AgZrSi2O7 (C2) was studied in r²SCAN, where its electron effective mass for density of states calculations equals 7.5 m_e, its electron effective density of states (Nc) at 300 K equals 5.2e+20 per cm³, its energy offset of the next same-spin conduction band equals 3.99 eV, its m<sub>h</sub>* equals 5.5 m_e, its density-of-states mass m<sub>d</sub>* for holes equals 7.7 m_e and its N<sub>V</sub> (300 K) equals 5.4e+20 per cm³.

Within r²SCAN, low kalsilite (KAlSiO<sub>4</sub>) is found to have an electron effective mass for density of states calculations of 0.50 m_e, an electron effective density of states (Nc) at 300 K of 8.9e+18 per cm³, an energy difference between the first and second conduction bands of 1.90 eV, a m<sub>h</sub>* of 3.0 m_e, a density-of-states mass m<sub>d</sub>* for holes of 5.1 m_e and a N<sub>V</sub> (300 K) of 2.9e+20 per cm³.

CaMg<sub>14</sub>CrO<sub>16</sub> (Pmmm) was studied in r2SCAN+U, where its electron effective mass for density of states calculations equals 1.6 m_e, its electron effective density of states (Nc) at 300 K equals 5.3e+19 per cm³, its energy offset of the next same-spin conduction band equals 0.37 eV, its opposite-spin CB edge relative to the overall CB minimum equals 0.43 eV, its m<sub>h</sub>* equals 6.1 m_e and its density-of-states mass m<sub>d</sub>* for holes equals 5.2 m_e.

Within r²SCAN, Li<sub>6</sub>CuO<sub>4</sub> (P4<sub>2</sub>/nmc) is found to have an electron effective mass for density of states calculations of 8.4 m_e, an electron effective density of states (Nc) at 300 K of 6.1e+20 per cm³, an energy offset of the next same-spin conduction band of 0.00 eV, an opposite-spin CB edge relative to the overall CB minimum of 2.74 eV, a m<sub>h</sub>* of 3.8 m_e and a density-of-states mass m<sub>d</sub>* for holes of 13 m_e.

Within r²SCAN, RbCaGaF<sub>6</sub> (Imma) is found to have an electron effective mass for density of states calculations of 0.57 m_e, an electron effective density of states (Nc) at 300 K of 1.1e+19 per cm³, an energy difference between the first and second conduction bands of 2.47 eV, a m<sub>h</sub>* of 3.5 m_e, a density-of-states mass m<sub>d</sub>* for holes of 8.9 m_e and a N<sub>V</sub> (300 K) of 6.7e+20 per cm³.

LaMn<sub>2</sub>AmO<sub>6</sub> (Pmc2<sub>1</sub>) was studied in r2SCAN+U, where its electron effective mass for density of states calculations equals 1.0 m_e, its electron effective density of states (Nc) at 300 K equals 2.6e+19 per cm³, its energy offset of the next same-spin conduction band equals 1.17 eV, its opposite-spin CB edge relative to the overall CB minimum equals 0.61 eV, its m<sub>h</sub>* equals 25 m_e and its density-of-states mass m<sub>d</sub>* for holes equals 18 m_e.

C<sub>30</sub>H<sub>18</sub>N<sub>6</sub> (P-1) was studied in r2SCAN+rVV10, where its electron effective mass for density of states calculations equals 11 m_e, its electron effective density of states (Nc) at 300 K equals 9.5e+20 per cm³, its energy difference between the first and second conduction bands equals 0.91 eV, its m<sub>h</sub>* equals 6.7 m_e, its density-of-states mass m<sub>d</sub>* for holes equals 6.2 m_e and its N<sub>V</sub> (300 K) equals 3.9e+20 per cm³.

Within r2SCAN+rVV10, C<sub>10</sub>H<sub>14</sub> (P2<sub>1</sub>/c) is found to have an electron effective mass for density of states calculations of 5.4 m_e, an electron effective density of states (Nc) at 300 K of 3.1e+20 per cm³, an energy difference between the first and second conduction bands of 0.00 eV, a m<sub>h</sub>* of 3.1 m_e, a density-of-states mass m<sub>d</sub>* for holes of 5.8 m_e and a N<sub>V</sub> (300 K) of 3.5e+20 per cm³.

cobalt indate (Fd-3m) was studied in r2SCAN+U, where its electron effective mass for density of states calculations equals 0.27 m_e, its electron effective density of states (Nc) at 300 K equals 3.5e+18 per cm³, its energy offset of the next same-spin conduction band equals 1.78 eV, its m<sub>h</sub>* equals 4.3 m_e, its density-of-states mass m<sub>d</sub>* for holes equals 12 m_e and its N<sub>V</sub> (300 K) equals 1e+21 per cm³.

ordered CdTe<sub>0.2</sub>S<sub>0.8</sub> (P3m1) was studied in r2SCAN+rVV10, where its electron effective mass for density of states calculations equals 0.14 m_e, its electron effective density of states (Nc) at 300 K equals 1.3e+18 per cm³, its energy difference between the first and second conduction bands equals 0.26 eV, its m<sub>h</sub>* equals 0.74 m_e, its density-of-states mass m<sub>d</sub>* for holes equals 1.1 m_e and its N<sub>V</sub> (300 K) equals 3e+19 per cm³.

Li<sub>4</sub>CaP<sub>2</sub> (R-3m) was studied in r²SCAN, where its electron effective mass for density of states calculations equals 1.5 m_e, its electron effective density of states (Nc) at 300 K equals 4.6e+19 per cm³, its energy difference between the first and second conduction bands equals 1.09 eV, its m<sub>h</sub>* equals 0.57 m_e, its density-of-states mass m<sub>d</sub>* for holes equals 1.2 m_e and its N<sub>V</sub> (300 K) equals 3.4e+19 per cm³.

Within r2SCAN+rVV10, C<sub>8</sub>H<sub>12</sub>O<sub>4</sub>S (P2<sub>1</sub>) is found to have an electron effective mass for density of states calculations of 6.2 m_e, an electron effective density of states (Nc) at 300 K of 3.9e+20 per cm³, an energy difference between the first and second conduction bands of 0.00 eV, a m<sub>h</sub>* of 9.1 m_e, a density-of-states mass m<sub>d</sub>* for holes of 8.1 m_e and a N<sub>V</sub> (300 K) of 5.8e+20 per cm³.